Computed values

- 4H-SiC(11$\bar{2}$0) surface covered with H atoms, neutral S atom on C's site, slab area 1.07 nm² per cell: r2SCAN+rVV10 (remark: this method missed its lab check; the dopant has lost some of that site's bonds) segregation energy to the outermost atomic layer referenced to the fifth, negative if favourable -1.70 eV, segregation energy from the fifth atomic layer to the top atomic layer, with that site's H gone to the gas as ½ H2 (negative if favourable) -2.51 eV
- RuSi [No. 221], solute Li atoms, chemical-potential range limited by precipitation of the pure elements or by vacancies forming spontaneously, without other compounds as competing phases: PBEsol on r2SCAN geometries (remark: not checked against measurements) Q$_{int}$ (equilibrium, Ru-rich, from the most stable site) 6.78 eV, Q$_{int}$ (equilibrium, Si-rich, from the most stable site) 5.86 eV
- InGaZnO$_4$ with an amorphous structure, In atom (neighbours O at 2.02, 2.07, 2.08 and 2.18 Å; nearest metal Ga at 2.98 Å; 1.85 Å from the defect) at an O vacancy with one H 4.1 Å away (charge 0; as H on metal; the missing O was bonded to 2 In, 1 Ga and 1 Zn; the metals nearest to the vacant site are In at 1.9 Å, In at 2.1 Å, Zn at 2.2 Å, Ga at 3.3 Å and Ga at 3.4 Å): LAK on r2SCAN geometries (remark: not checked against measurements; a learned potential made the glass; it may ionize in a larger cell; the isotropic part lacks core polarization; this form is never the stable one in HSE06) ¹¹⁵In hyperfine tensor average (A$_{xx}$ + A$_{yy}$ + A$_{zz}$)/3 327 MHz, ¹¹⁵In hyperfine coupling tensor principal component (smallest in magnitude) 298 MHz, intermediate-magnitude principal value of the ¹¹⁵In hyperfine tensor 303 MHz, ¹¹⁵In hyperfine coupling tensor principal component (largest in magnitude) 380 MHz
- V-doped anatase TiO$_2$ (4 V on Ti sites and 1 Ti vacancy per 16 formula units), stress-free C2 structure, lowest-energy arrangement identified, parent anatase axes, a ≤ b: r2SCAN+rVV10 (remark: this method missed its lab check; the cell is polar, so this may be a frozen ferroelectric's response) polar soft-mode frequency ω$_{SM}$ along a 46 cm^-1, soft phonon frequency for polarization along b 46 cm^-1, soft phonon frequency for polarization along c 46 cm^-1, ratio of the soft-mode dielectric strength to the ionic permittivity along a 0.22, soft-mode dielectric strength normalised to the sum over all polar phonons (E ∥ b) 0.22, relative weight of the soft mode in the phonon part of the permittivity (E ∥ c) 0.10
- amorphous In-Zn mixed oxide with a molar In-to-Zn ratio of 1:1, O atom (neighbours In at 2.14 Å (which has 5 O), In at 2.15 Å (4 O), In at 2.16 Å (4 O); 1.53 Å from the defect) at an O vacancy (charge +2; the missing O was bonded to 4 In; nearest metals In at 1.7 Å, In at 2.5 Å, In at 2.7 Å, In at 2.7 Å and Zn at 3.5 Å): r2SCAN ΔSCF (remark: not checked against measurements; a learned potential made the glass; the structure isn't a minimum in HSE06; without the cell's charged background, about 0.2 eV higher per unit of positive charge) O 1s BE shift vs. mean O BE of the defect-free film 0.53 eV
- Si on Hf's site in a stack of amorphous HfO2 between TiN(001) electrodes, 3.1 Å from the electrode's outer plane at interface 1, in the amorphous HfO2, at a site bonded to 1 N + 5 O, 8.6×10¹³ per cm²: DFT-HSE06 (remark: one site in one model; the defect moves or rebonds away from this site) Bader electron transfer from the defect to the electrode -0.08, Bader charge on Si 3.30 e
- SiH$_3$Cl adsorbed on the mixed cobalt/silicon-terminated (100) face of CoSi already covered with 8.5 chlorine atoms per square nanometer, cell cross-section 1.17 nm^2: rev-vdW-DF2 (remark: the surface itself rearranges; an adsorbed state may be short-lived) total net Bader charge summed over the adsorbate atoms 0.01 e, ΔΦ$_{ads}$ -0.03 eV, highest harmonic wavenumber of the adsorbate 2204 cm^-1
- hydroxylated m-HfO$_2$($\bar{1}$11) with terminal and bridging OH coverages of 2.3 and 2.3 nm⁻², surface Hf atom (bonded to 6 O, and to I of the adsorbate; 1.6 Å below the adsorbate-free surface's top heavy atom; one of 3 alike) beside intact adsorbed TiI4, at a coverage of 0.76/nm²: HSE06 ΔSCF on r2SCAN+rVV10 geometries (remark: its lab check passed, but had no case like this; a bond of the surface opens; less sure for a transition metal in a compound) Hf 4f7/2 binding energy shift relative to the substrate peak 0.18 eV